{"formula": "Pd(111) + 15.3 O/nm² (adsorbed on the bare surface)", "case": "removal of one surface atom as PdO(g), 0.79 nm^2 surface supercell", "xc": "r2SCAN+rVV10", "remark": "not checked against measurements; a rebuilt layer, which a real surface needn't reach; an upper bound; its electronic state is in doubt; r2SCAN+rVV10's magnetism here may be an artefact", "E_removal (easiest site found, any ligands from the surface) [eV]": 5.62}
{"formula": "gas-phase dissociation Ni(CO)2(NCMe) → Ni(CO)2 + MeCN", "case": "NCMe: acetonitrile", "xc": "PBE0-D3(BJ)//ωB97X-D3(BJ)", "remark": "not checked against measurements", "dissociation energy at 0 K [eV]": 1.06}
{"formula": "an extra B atom in amorphous Ti35Al15N50", "case": "in one cell, at the most stable site, with nearby atoms N 1.44, Ti 2.06, Al 2.19, Ti 2.19, Ti 2.24, Ti 2.38 Å away, without zero-point energy", "xc": "r2SCAN", "remark": "not checked against measurements; a site's energy may be too low, if the glass itself settled; a cell of the glass isn't fully settled; a most stable site has a host atom moved to another place, and a lower one may have been missed; a learned potential made the glass", "ΔE_sol per atom at the most stable site, referenced to α-B (rhombohedral) [eV]": -0.68}
{"formula": "a-InGaZnO (In:Ga:Zn = 2:1:2)", "case": "O atom (neighbours Zn at 1.88 Å (which has 4 O), Zn at 1.93 Å (3 O), In at 2.03 Å (5 O); 2.92 Å from the defect) at an O vacancy holding one H (charge -1; as H on metal; the missing O was bonded to 2 In and 2 Zn; nearest metals In at 2.0 Å, Zn at 2.0 Å, In at 2.1 Å, Zn at 2.3 Å and Ga at 3.4 Å)", "xc": "r2SCAN", "remark": "not checked against measurements; a learned potential made the glass; it may ionize in a larger cell; metals trap two of the electrons, and in HSE06 such forms are almost never as stable as charge +1; without the cell's charged background, about 0.2 eV higher per unit of positive charge; with the core hole its sign may differ", "initial-state contribution to the O 1s binding energy shift from the average over O atoms in the defect-free film [eV]": -0.66, "defect-induced initial-state shift in the O 1s binding energy of the same atom [eV]": -0.62}
{"formula": "rutile titanium dioxide", "case": "(Al(Ti) + H(i)) complex, charge state -1, total spin 1/2, approximate point group C1", "xc": "PBEsol on HSE06 geometries", "combined contribution of all aluminum atoms to the net spin magnetisation [electrons]": 0.00, "combined contribution of all hydrogen atoms to the net spin magnetisation [electrons]": 0.00, "combined contribution of all oxygen atoms to the net spin magnetisation [electrons]": 0.03, "combined contribution of all titanium atoms to the net spin magnetisation [electrons]": 0.97}
{"formula": "second intermediate in the aqueous cleavage of the Zn-O bond of Zn(OH)(H2O)2-OGa(OH)2(H2O) (a cluster model of an oxide of In, Ga, Zn or Sn, such as IGZO or ITO) by oxalic acid", "case": "3 further explicit waters, etchant at 1 mol/L, a path on which the metal first binds the new group; at this point: with the bond whole and a new group other than water on the metal", "xc": "ωB97M-V/SMD//B3LYP-D4", "Wiberg bond order between the central Zn and the leaving O": 0.12}
{"formula": "Hf(CH3O)(MeCp)2 adsorbed on Hf/N-terminated HfN(100)", "xc": "rev-vdW-DF2", "remark": "this method missed its lab check", "formation energy referenced to solid Hf and gas-phase CH4, H2O and H2 [eV]": 8.88}
{"formula": "cyclo-CCHCH2CH2CHCHCH2CH adsorbed on Pt(111)", "xc": "r2SCAN+rVV10//rev-vdW-DF2", "remark": "the same calculation in rev-vdW-DF2 missed its lab check", "energy of formation from CH4(g) and H2(g) [eV]": 7.15}
{"formula": "gaseous ZnCl(OH)", "case": "name: chloro(hydroxo)zinc", "xc": "binary-encounter-Bethe (BEB) theory on Hartree-Fock orbitals with an ωB97M-V threshold", "remark": "not checked against measurements", "Maxwell-averaged electron ionisation rate coefficient ⟨σv⟩ at Te = 2 eV [m³/s]": 1e-16, "Maxwell-averaged electron ionisation rate coefficient ⟨σv⟩ at Te = 3 eV [m³/s]": 1.1e-15, "Maxwell-averaged electron ionisation rate coefficient ⟨σv⟩ at Te = 5 eV [m³/s]": 8.1e-15}
{"formula": "silicon carbide", "sg": "P6_3mc", "case": "(0001) cleavage, hexagonal wurtzite", "xc": "r2SCAN", "remark": "this method missed its lab check; may depend on the slab's thickness; leaves out plastic flow and lattice trapping", "mode I Griffith fracture toughness [MPa m^0.5]": 1.87}
{"formula": "beta-silicon nitride", "sg": "P6_3/m", "case": "(Al(Si) + Si(N)) complex, N site, CN = 3 (Si), d_avg = 1.74 Å, M = 0 μB (q = 0), 1 μB (q = -1), metastable at q = 0", "xc": "HISS", "remark": "a lower electronic state was found; one charge is never the lowest (negative U); the pair isn't bound at some charges; such values missed their lab check", "E_rel (q = 0, from the q = -1 geometry) [eV]": 1.33, "E_rel (q = -1, from the q = 0 geometry) [eV]": 1.43}
{"formula": "rhodium", "sg": "Fm-3m", "case": "random distribution of Sn on the Rh sublattice, defect-to-lattice-site ratio 2.9:100", "xc": "r2SCAN on PBEsol geometries", "rough proportion of the projected density of states (PDOS) at the Fermi energy due to rhodium [%]": 100, "rough proportion of the projected density of states (PDOS) at the Fermi energy due to tin [%]": 0.0}
{"formula": "H interstitial near the amorphous SiO2/monolayer MoS2 interface", "case": "0.4 Å from interface 1 on the monolayer MoS2 side, q = +1: bonded to 1 O, q = -1: bonded to 1 H", "xc": "HSE06+D3(BJ)", "remark": "one site in one model; a metastable level; the defect moves or rebonds away from this site; its depth differs with its charge; this method missed its lab check; includes rebonding", "optical (0 → -1) transition level above the monolayer MoS2 VBM [eV]": 2.12, "relaxation energy after the vertical transition from charge 0 to -1 [eV]": 0.62, "1D configuration coordinate offset ΔQ, charge states 0/-1 [amu^½ Å]": 7.4}
{"formula": "bare rutile GeO2(110)", "case": "ordered monolayer of the phosphonic acid C6H7O3P (R-PO(OH)2 → RPO3H* + H*, R = phenyl, H* on a surface anion), 4.2 molecules per nm², 3 per cell", "xc": "r2SCAN+rVV10 on rev-vdW-DF2 geometries", "remark": "not checked against measurements; sensitive to the slab's thickness; not every molecule is bonded to the surface; protons moved, so the layer isn't quite the equation's product", "SAM formation energy per molecule vs the unfunctionalized surface and gas-phase precursor (negative if exothermic) [eV]": -3.00}
{"formula": "single niobium adatom at a close-packed step of Ni(100)", "xc": "transition-state theory on r2SCAN+rVV10 with RPBE's prefactor", "remark": "this method missed its lab check on barriers; the adatom is metastable, as it's lower once it enters or rearranges the surface", "per-path rate constant for interlayer hopping down the step at 25 °C [s⁻¹]": 2.6e-16, "per-path rate constant for interlayer hopping down the step at 100 °C [s⁻¹]": 1.2e-10, "per-path rate constant for interlayer hopping down the step at 250 °C [s⁻¹]": 0.00033, "per-path rate constant for interlayer hopping down the step at 400 °C [s⁻¹]": 1.2}
{"formula": "aqueous [WO2(C7H4O3)(OH)(H2O)]⁻", "case": "octahedral, singlet, ligand bound by 1 carboxyl O and 1 phenolic O; ligand, in any protonation state: salicylate", "xc": "B3LYP-D4/C-PCM with 12 explicit outer waters", "average W–O bond distance for coordinated carboxy groups [angstrom]": 2.041, "mean W–O(phenolic) bond length [angstrom]": 2.077, "mean W=O distance [angstrom]": 1.753, "average W–OH bond length [angstrom]": 1.906, "mean W–O(aqua) distance [angstrom]": 2.322, "count of donated hydrogen bonds to outer-sphere water": 3}
{"formula": "antipolar orthorhombic (Pbca) ZrO2 with Zn on 3.12% of the cation sites and W on 3.12% of the cation sites", "case": "stress-free, one quasi-random Zr30ZnWO64 cell", "xc": "r2SCAN", "remark": "not checked against measurements", "calculated band gap Eg (counting any defect levels) [eV]": 2.81}
{"formula": "dissociation of adsorbed CH3NH to adsorbed CH3N and H on Sc/Si-terminated ScSi(010) (unit cell with c < a < b)", "xc": "r2SCAN+rVV10//rev-vdW-DF2", "remark": "the same calculation in rev-vdW-DF2 missed its lab check", "transition-state energy relative to the adsorbed reactant [eV]": 1.69}
{"formula": "α-alumina", "case": "(C(Al) + La(Al)) complex, charge 0, spin 1/2, about C1 symmetry, nucleus: C with 3 O at 1.34 to 1.42 Å, part of the defect and with the most spin", "xc": "r2SCAN on HSE06 geometries", "remark": "in a test radical the isotropic part was over 25% off the all-electron value", "isotropic ¹³C hyperfine coupling constant [MHz]": 729, "dipolar ¹³C hyperfine coupling constant T (A∥ = a_iso + 2T) [MHz]": 76.1}
{"formula": "gaseous SbH2(NHtBu)", "case": "name: (tert-butylamido)dihydridoantimony", "xc": "binary-encounter-Bethe (BEB) theory on Hartree-Fock orbitals with an ωB97M-V threshold", "remark": "not checked against measurements", "total electron-impact ionization cross section Q_ion(10 eV) [Å²]": 0.402, "total electron-impact ionization cross section Q_ion(12 eV) [Å²]": 1.19, "total electron-impact ionization cross section Q_ion(15 eV) [Å²]": 3.03, "total electron-impact ionization cross section Q_ion(20 eV) [Å²]": 7.11, "total electron-impact ionization cross section Q_ion(30 eV) [Å²]": 13.0, "total electron-impact ionization cross section Q_ion(50 eV) [Å²]": 17.5}
{"formula": "gaseous Ti(vinyl)4", "case": "name: tetravinyltitanium", "xc": "binary-encounter-Bethe (BEB) theory on G0W0 levels//ωB97X-D3(BJ)", "remark": "not checked against measurements", "total electron-impact ionization cross section Q_ion(70 eV) [Å²]": 26.2, "total electron-impact ionization cross section Q_ion(100 eV) [Å²]": 25.3, "total electron-impact ionization cross section Q_ion(200 eV) [Å²]": 19.8, "total electron-impact ionization cross section Q_ion(500 eV) [Å²]": 11.5, "total electron-impact ionization cross section Q_ion(1000 eV) [Å²]": 6.95}
{"formula": "amorphous In-Ga-Zn oxide (In:Ga:Zn = 1:1:4)", "case": "O atom (bonded to 2 In and 2 Zn; 3.18 Å from the defect) at an O vacancy with one H 3.8 Å away (charge -1; as H on metal; the missing O was bonded to 1 In, 1 Ga and 2 Zn; the metals nearest to the vacant site are Zn at 1.6 Å, In at 1.6 Å, Zn at 2.1 Å, Zn at 2.4 Å and Ga at 2.9 Å)", "xc": "LAK on r2SCAN geometries", "remark": "such values missed their lab check; a learned potential made the glass; it may ionize in a larger cell; metals trap two of the electrons, and in HSE06 such forms are almost never as stable as charge +1", "C_Q(¹⁷O) [MHz]": 4.45}
{"formula": "a-HfO2/a-InGaZnO4 stack", "case": "O atom (bonded to 1 H at 0.97 Å, 1 Zn at 2.01 Å and 1 In at 2.10 Å; bonded to the added H; 6.7 Å into the amorphous InGaZnO4 from the interface) at interstitial H (charge +1; 6.8 Å into the amorphous InGaZnO4 from the interface) in a stack", "xc": "HSE06", "remark": "one small model of the interface", "ground-state O partial charge from intrinsic atomic orbitals [e]": -0.89}
{"formula": "decomposition of SiH3CH3* to CH3* + SiH3* on acac-covered Ni/Si-terminated NiSi(111) at 1.9 acac/nm²", "case": "1.54 nm² cell, acac: acetylacetonate", "xc": "RPBE//rev-vdW-DF2", "remark": "the clean surface was searched harder than the layer; only an estimate, as no saddle converged; the clean surface's cell may differ in width; it binds differently on the clean surface", "coverage-induced shift of the transition-state energy from its clean-surface value, both relative to the gas phase [eV]": 0.35}